NiCuF6 (space group R-3), (11-20) surface, 9.7 Å film / PBEsol / magnetic moment 0.2 μB per atom
B7N4P3 (space group #8) / r²SCAN+D3(BJ) (remark: doubtful) / hole effective mass m_h* harmonically averaged over directions 0.493 m_e
SrY2F8 (space group C2) / r2SCAN / formation energy per atom -4.4 eV atom⁻¹
TiAl (titanium aluminide) (space group #51), (010) face, 17.4 Å thick / HSE06 (remark: doubtful: it includes the strain energy of another functional's geometry) / surface formation energy 1.6 J/m²
AlIn2P3 (space group #36), (010) face, 10.5 Å thick / HSE06 / theoretical minimum direct band gap 2.129 eV
wolframite-type iron(II) molybdate (space group #13) / PET-OMat-S (machine-learned potential) / Hill-averaged shear modulus G_H 38.69 GPa / Young's modulus E in the Hill approximation 104.8 GPa / polycrystalline Poisson's ratio ν (Hill average) 0.355 / aggregate compressional wave velocity V_P 5.766 km/s / transverse wave speed c_T in a polycrystalline solid 2.736 km/s / Debye temperature from elastic constants 405.4 K
Ni5GeSi (space group P4/mmm) / optB88-vdW / density of states within about 0.4 eV of the Fermi energy 0.444 states/eV per atom
GaIn5P6 (space group #5), (100) face, 18.5 Å thick / HSE06 / mean nearest-neighbour distance 2.475 Å / film thickness (nucleus to nucleus) 17.00 Å / shortest interatomic distance 2.376 Å
CuPd4Si3Sr2 (space group #115), gallium substituting for silicon (4-fold site), substituted fraction x = 1/12 / PBEsol / density of states within about 0.4 eV of the Fermi energy 0.504 states/eV per atom
Li8Pb3 (space group #12) / PBEsol / density of states within about 0.4 eV of the Fermi energy 0.228 states/eV per atom
F6Mg2Sr (space group #162), (11-20) face, 10.5 Å thick / HSE06 / theoretical minimum direct band gap 8.189 eV
Hf2Sn2S5Se3 (space group P3m1), In substituting for Sn (next to 3 S and 3 Se), 1 in 6 / HSE06+D3(BJ) (remark: doubtful: it includes the strain energy of another functional's geometry) / substitution energy E_sub 0.7 eV
InAl5P4Sb2 (space group P3m1), neutral In-on-P antisite (site 4 of 4), 48-atom cell, from the pure elements / PET-OMAD-S (machine-learned potential) / formation enthalpy 3.2 eV
MgS2SeZn2 (space group #8), calcium substituting for magnesium, substituted fraction x = 1/6 / r²SCAN+D4 / theoretical widest DOS gap near the Fermi level E_F 2.677 eV / theoretical energy gap between occupied and unoccupied states 2.677 eV
AlPd2 (space group #62) / HSE06 / density of states within about 0.4 eV of the Fermi energy 0.297 states/eV per atom
BNaO4Ti (space group #82) / MACE-MPA-0 (machine-learned potential) (remark: without LO-TO splitting) / highest-frequency Γ mode without LO–TO splitting 877 cm^-1
La2O (space group #123), (110) face, 12.8 Å thick / HISS / density of states within about 0.2 eV of the Fermi energy 0.686 states/eV per atom
CCrN3W3 (space group #156), neutral nitrogen self-interstitial, 32-atom supercell, referenced to the pure elements / PET-OMat-S (machine-learned potential) / formation enthalpy 2.9 eV
As2BaO8V (space group #12), (100) face, 8.2 Å thick / HSE12s / magnetic moment 0.1 μB per atom
Co3Ga (space group #139), (100) face, 3.6 Å thick / HSE06 / density of states within about 0.2 eV of the Fermi energy 0.221 states/eV per atom / degree of spin polarisation around E_F 42.14 % / largest local spin magnetic moment μ_spin 2.295 μB
BaSrZn2 (space group R3m), Eu substituting for Ba, 1 in 7 / r2SCAN (remark: doubtful: the cells may be in different spin or electronic states, so their differences needn't come from the stated change) / density of states within about 0.4 eV of the Fermi energy 0.857 states/eV per atom / degree of spin polarisation around E_F 11.06 % / net spin magnetization integrated over the cell 7.659 μB
STe2Zn3 (space group #186) / r2SCAN / lattice parameter along the a axis 4.158 Å / unit-cell parameter c 20.45 Å
BrCs2HfI5 (space group #107), tellurium substituting for bromine, substituted fraction x = 1/4 / r²SCAN+rVV10 (remark: doubtful: it includes the strain energy of another functional's geometry) / substitution energy E_sub 3.0 eV
In3Mg4Pt4Zn (space group #215) / r²SCAN+D3(BJ)-ATM (remark: doubtful) / mixing enthalpy with respect to F-43m MgPtIn and F-43m MgPtZn 14.24 meV/atom
MgMoO6Sc2 (space group #146), neutral vacancy on the molybdenum sublattice, 40 atoms per supercell / HSE06 / theoretical widest DOS gap near the Fermi level E_F 1.951 eV / theoretical energy gap between occupied and unoccupied states 0.410 eV / net spin magnetization integrated over the cell 2 μB / largest local spin magnetic moment μ_spin 0.533 μB
AgAl2Pd6 (space group #69) / r2SCAN / volume 15 Å3/atom
ordered Hf0.5Zr0.5S2 (space group #12), 2D slab, N = 2 layers / rVV10 / CBM depth below vacuum 5.4 eV
Ag3CsRb2Sb2 (space group #166) / PET-MAD-S 1.6 (machine-learned potential) / Hill-averaged shear modulus G_H 8.29 GPa / Young's modulus E in the Hill approximation 21.56 GPa / elastic stiffness coefficient c11 27.66 GPa / elastic stiffness coefficient c12 12.09 GPa / elastic stiffness coefficient c13 12.80 GPa / elastic stiffness coefficient c33 32.23 GPa
In6Y (space group #125), (101) face, 7.7 Å thick / HSE06 / density of states within about 0.2 eV of the Fermi energy 0.418 states/eV per atom
TiW (space group #67), (110) face, 6.4 Å thick / PBEsol / work function 3.9 eV
Sc4RhPt2Pd (space group R-3m), Zn substituting for Pt, 1 in 8 / PET-OMat-S (machine-learned potential) / substitution energy E_sub 1.7 eV
TiW2MoAl12 (space group Pmm2) / r2SCAN / lattice parameter along the a axis 3.765 Å / b lattice parameter 8.328 Å / unit-cell parameter c 7.661 Å